First-principles data

Calculations on the body-centered cubic K(111) surface (7.6 Å thick film) with DFT-PBE yield a mean nearest-neighbour (NN) spacing of 4.441 Å, a z<sub>max</sub> − z<sub>min</sub> of the slab's atomic positions of 5.930 Å and a minimum interatomic distance of 4.421 Å.
With DFT-r2SCAN, we obtain for YSc<sub>3</sub>AlN<sub>5</sub> (Cm) a calculated largest gap near E<sub>F</sub> of 0.660 eV and a calculated E<sub>gap</sub> (HOMO-LUMO) of 0.660 eV.